Calculated properties

Task: estimate the r²SCAN result for ZnGa<sub>7</sub>Te<sub>8</sub> [R3m].
Answer: volume 30.8 Å³/atom

Task: estimate the r²SCAN result for ScPS [Cmce].
Answer: volume 16.8 Å³/atom